{"compound": "zinc-blende BN", "system": "Ti_i migration, path: the lowest for long-range travel, charge +2", "method": "PBEsol", "remark": "a rival form or path lies close; not checked against measurements", "volume of migration, defined as +∂E_m/∂p [Å3]": 0.3, "biaxial strain sensitivity of the activation energy for migration, (001) plane, tension positive, signed minimum over orientations [meV/%]": -71, "rate of change of the diffusion barrier with equibiaxial tensile strain in the (001) plane, highest value over orientations [meV/%]": 102, "lowest (signed) strain coefficient of the migration energy among orientations, under uniaxial tension along [110] [meV/%]": -82, "maximum strain derivative of the migration barrier over orientations, uniaxial stress along [110] (tensile strain positive) [meV/%]": 158}
{"compound": "short-circuited TaN(111)/wz-Zn0.67Mg0.33O(0001)/TaN(111) heterostructure with each electrode terminated by its Ta plane", "system": "8 cation planes thick, ordered alloy with zigzag chains of the rarer cation, rock-salt TaN strained to fit the film, single domain, at the interface that the polarization points toward", "method": "r²SCAN+rVV10", "remark": "not checked against measurements; an interface reacted", "area-normalised count of contacts from film magnesium to electrode tantalum [per nm²]": 11.0, "shortest Mg(film)–Ta(electrode) distance [Å]": 3.48, "mean contact distance between the film's magnesium and the electrode's tantalum atoms [Å]": 3.53}
{"compound": "aqueous conversion of [NbO(O2)2(OH)]²⁻ (roughly pentagonal pyramidal, singlet, ligand bound by 4 O) to [Nb(O2)2(OH)3]²⁻ (pentagonal bipyramidal, singlet, ligand bound by 4 O)", "system": "balanced by liquid water; ligand, in any protonation state: peroxide", "method": "r²SCAN-D4/SMD//B3LYP-D4 with no outer waters", "remark": "not checked against measurements", "standard Gibbs energy change (ΔG°, 25 °C) [kJ/mol]": 18.6}
{"compound": "TaN", "space_group": "P-6m2", "system": "free-standing [0001] NW (diameter 0.44 nm), 4 atoms per unit cell, composition Ta2N2", "method": "r²SCAN", "remark": "this method missed its lab check on elements' work functions; magnetic here, unlike the bulk, perhaps spuriously", "work function [eV]": 4.73}
{"compound": "bare W(110)", "system": "bis(cyclopentadienyl)dimethylhafnium adsorbed on a full inhibitor layer of acetylacetone (enol) (bound by Hacac → C5H7O2* + ½ H2; 2.7 per nm²), 1.48 nm² cell, gas at 10 Pa", "method": "transition-state theory on optB88-vdW//r²SCAN+rVV10", "remark": "not checked against measurements; with estimated vibrations", "log10 θ_mol,eq (fractional, non-reactive) at 250 °C": -7.1}
{"compound": "MoO2Cl2 adsorbed on bare Ti-terminated TiN(111)", "system": "coverage 1.08 per nm², reacted: split into MoO2Cl (on Ti) and Cl (on Ti), 1 Mo-Cl bond opened", "method": "rev-vdW-DF2", "remark": "the same calculation in r2SCAN+rVV10 missed its lab check; other products may be lower", "ΔE_ads, reactive, from the gas phase (exothermic < 0) [eV]": -9.08}
{"compound": "amorphous In-Zn oxide (In:Zn = 1:1)", "system": "In atom (bonded to 6 O at 2.12 to 2.34 Å) (the lower in coupling of 2 such), defect-free, quenched sample 4", "method": "HSE06 on r²SCAN geometries", "remark": "such values missed their lab check, which had only other elements; a learned potential made the glass", "indium-115 quadrupolar coupling C_Q [MHz]": 180}
{"compound": "CdS", "space_group": "P63mc", "system": "slip by 1/3[-12-10] on (10-10), between atomic planes 1.20 Å apart, between its closer planes", "method": "LDA on r²SCAN geometries", "remark": "not checked against measurements", "unstable stacking fault energy γ_usf with in-plane relaxation also allowed [mJ/m²]": 1035}